## Pb2MoO5 (C2/m), neutral O vacancy
r2SCAN+rVV10 with the RPA's correction results
O vacancy formation energy with RPA correction: 4.35 eV

## Bi2SiO5 (Cmc2_1), neutral O-site vacancy
r2SCAN with the RPA's correction results
O vacancy formation energy with RPA correction: 4.00 eV

## scheelite SrWO4 (I4_1/a), neutral O-site vacancy
r2SCAN with the RPA's correction results
O vacancy formation energy with RPA correction: 5.56 eV

## MgZn7O8 (Cm), neutral O-site vacancy
r2SCAN with the RPA's correction results
O vacancy formation energy with RPA correction: 4.38 eV

## BaRu2O6 (P-31m), neutral O-site vacancy
r2SCAN with the RPA's correction results
O vacancy formation energy with RPA correction: 3.05 eV

## Na2SiO3 (Cmc2_1), neutral O-site vacancy
r2SCAN with the RPA's correction results
O vacancy formation energy with RPA correction: 6.06 eV

## Mg6TiO8 (Fm-3m), neutral O-site vacancy
r2SCAN with the RPA's correction results
O vacancy formation energy with RPA correction: 7.00 eV

## Ca3BiMn4O12 (Pm), neutral O-site vacancy
r2SCAN with the RPA's correction results
O vacancy formation energy with RPA correction: 2.53 eV